DFT results

Q: What does HSE06 ΔSCF on r2SCAN geometries give for the O atom (of those within 4 Å) whose 1s level changes most at an O vacancy holding one H (charge -1; with two electrons trapped on metals) in amorphous indium zinc oxide with an atomic In:Zn ratio of 1:5 (remark: not checked against measurements; a learned potential made the glass; without the cell's charged background, about 0.2 eV higher per unit of positive charge; most sites may ionize in a larger cell; some sites include a lasting rearrangement of the glass; most sites are probably less stable than at charge +1)?
A: The core-level O 1s binding-energy shift (relative to its element's mean in the defect-free film, mean over 19 sites) is -0.42 eV, the core-level O 1s binding-energy shift (relative to its element's mean in the defect-free film, lowest of 19 sites) is -0.83 eV, the core-level O 1s binding-energy shift (relative to its element's mean in the defect-free film, highest of 19 sites) is 0.22 eV, the core-level O 1s binding-energy shift (relative to its element's mean in the defect-free film, mean over the 4 sites where it's bonded to 2 In and 2 Zn) is -0.56 eV, the core-level O 1s binding-energy shift (relative to its element's mean in the defect-free film, mean over the 7 sites where it's bonded to 1 In and 3 Zn) is -0.37 eV and the core-level O 1s binding-energy shift (relative to its element's mean in the defect-free film, mean over the 6 sites where it's bonded to 4 Zn) is -0.32 eV.

Q: What does r2SCAN give for the (111) surface of IrAl (Pm-3m) (15.5 Å slab, relaxed in the 1×1 cell, cut between atomic planes 0.86 Å apart, with Al outermost on one side and Ir on the other, on the side cut with Ir outermost, for the Al atom 2.39 Å below the outermost atom) (remark: r2SCAN probably overstates the clean faces' magnetism)?
A: The outward displacement from the bulk site is -0.02 Å, the lateral displacement from the bulk site is 0.00 Å, the Bader charge is 2.26 e and the shortest Al-Ir distance is 2.385 Å.

Q: What does optB88-vdW//rev-vdW-DF2 give for the reaction H2* → 2 H* on Al-terminated θ-CuAl2(001) precovered with 21.9 H per nm² (1.46 nm² cell) (remark: the same calculation in rev-vdW-DF2 missed its lab check on clean surfaces' barriers; a stray imaginary mode, so a lower structure may lie near; the surface itself rearranges; the layer rearranges into a higher form than its reference, and a lower one may exist)?
A: The activation barrier from the adsorbed reactant is 1.51 eV.

Q: What does PBEsol on r2SCAN geometries give for a K dopant on a Nb site in Nb4N3 (I4/mmm, #139) (the lowest of the inequivalent sites) (remark: not checked against measurements)?
A: The solution energy (against bulk K and bulk Nb) is 4.43 eV.

Q: What does HSE06 ΔSCF on r2SCAN geometries give for an In atom (with a share of the trapped electrons; neighbours O at 2.23, 2.25, 2.28, 2.28 and 2.39 Å; nearest metal Ga at 2.65 Å; 2.62 Å from the defect) at interstitial H (charge -1; as a hydroxyl; nearest metals Ga at 2.4 Å, In at 2.5 Å, In at 2.6 Å, Ga at 2.9 Å and In at 3.1 Å) in In-Ga-Zn oxide (amorphous, 3:1:1 metal atomic ratio) (remark: not checked against measurements; a learned potential made the glass; it may ionize in a larger cell; metals trap two of the electrons, and in HSE06 such forms are almost never as stable as charge +1; includes a lasting rearrangement of the glass; without the cell's charged background, about 0.2 eV higher per unit of positive charge)?
A: The core-level In 3d binding-energy shift (relative to its element's mean in the defect-free film) is -0.51 eV.

Task: estimate the rev-vdW-DF2//r2SCAN+rVV10 result for the etch step (*C)3Si• + Br2(g) → (*C)3SiBr + Br(g) (the dangling bond taking Br from Br2) on SiC (4H polytype, (0001) surface, each top Si singly H-terminated) (0.98 nm² cell) (remark: r2SCAN+rVV10 missed its lab check on barriers; no saddle was found; on the hexagonally stacked one of this polytype's two terraces; semilocal DFT tends to lower or remove radicals' barriers).
Answer: overall barrier (largest rise from any state to a later one, desorption included) 0.45 eV

Task: estimate the r2SCAN result for an O atom (bonded to 2 Ga and 1 Zn; 3.63 Å from the defect) at an O vacancy holding one H (charge +1; as H on metal; the missing O was bonded to 2 Ga and 1 Zn; nearest metals Ga at 1.8 Å, Zn at 2.0 Å, Ga at 2.8 Å, Zn at 3.3 Å and Ga at 3.5 Å) in In-Ga-Zn oxide (amorphous, 1:3:2 metal atomic ratio) (remark: not checked against measurements; a learned potential made the glass; includes a lasting rearrangement of the glass; without the cell's charged background, about 0.2 eV higher per unit of positive charge; with the core hole its sign may differ).
Answer: initial-state O 1s binding-energy shift (relative to its element's mean in the defect-free film) -0.01 eV and initial-state O 1s binding-energy shift (relative to the same atom without the defect) 0.04 eV

Q: What does r2SCAN+rVV10 give for Bi_6 cluster on the clean ZrN(100) surface (lowest form found, unreacted with the surface) (remark: this method missed its lab check; the program warned about an electronic state; the flat form isn't level)?
A: The energy to detach one atom as an isolated adatom is -0.14 eV.

Q: What does r2SCAN give for interfacial Zn in the Mo(110)/SiO2(0001) coincidence interface (crystalline SiO2, α-quartz structure, O-terminated) (one solute atom per 1.19 nm², matched at 17:6 surface cells, rotated by 4.7°, SiO2 strained by -0.9% and -4.3%) (remark: this method missed its lab check; an idealized interface, with no sites tried inside the SiO2; the partner has distorted; the conductor would break within itself first; the fracture surfaces are metastable; the bare oxygen-rich face may have a lower form)?
A: The Rice-Wang change in the work of separation per solute atom (negative if embrittling) (solute on the Mo fracture surface) is -1.57 eV and the change in the work of separation per area (solute on the Mo fracture surface) is -0.21 J/m².

Q: What does LAK with a full core hole on r2SCAN geometries give for an O atom (neighbours Ga at 1.92 Å (which has 6 O), In at 2.03 Å (4 O), In at 2.20 Å (6 O); 3.03 Å from the defect) at an O vacancy (charge 0; the missing O was bonded to 1 In and 2 Ga; nearest metals In at 1.3 Å, Ga at 1.6 Å, In at 3.5 Å, Ga at 3.5 Å and Ga at 3.5 Å) in amorphous indium gallium oxide with an atomic In:Ga ratio of 1:1 (1 eV broadening, energy scale calibrated to ZnO's measured peak) (remark: not checked against measurements; a learned potential made the glass; includes a lasting rearrangement of the glass)?
A: The peak cross-section of the O K-edge absorption (1st of 3 peaks) is 0.39 Mb, the peak cross-section of the O K-edge absorption (2nd of 3 peaks) is 0.87 Mb and the peak cross-section of the O K-edge absorption (3rd of 3 peaks) is 0.74 Mb.

Q: What does HSE06 give for a Sn dopant on a Hf site complexed with a Li interstitial defect in baddeleyite-type hafnia (in its lowest form at each charge) (remark: not checked against measurements)?
A: The relaxation volume (charge -1, Fermi level at the valence band top) is 16.6 Å³, the relaxation volume (charge -1, Fermi level at the conduction band bottom) is 16.5 Å³, the slope of the formation energy with tensile biaxial strain in the (001) plane (charge -1, Fermi level at the valence band top) is -288 meV/% and the slope of the formation energy with tensile strain under uniaxial stress along [100] (charge -1, Fermi level at the valence band top) is -124 meV/%.

Task: estimate the HSE06 result for an O vacancy defect in θ-aluminum oxide (on the O site with 3 Al neighbours at a mean 1.83 Å, net spin 1 μB at charge +1 and 0 μB at charge 0, in a metastable form at charge 0) (remark: one charge is never the lowest (negative U); such barriers missed their lab check, and real ones can be far lower).
Answer: classical capture barrier from the configuration-coordinate curves (electron capture at charge +1) 0.58 eV, Marcus capture barrier (electron capture at charge +1) 0.43 eV, classical capture barrier from the configuration-coordinate curves (hole capture at charge 0) 0.48 eV and Marcus capture barrier (hole capture at charge 0) 0.47 eV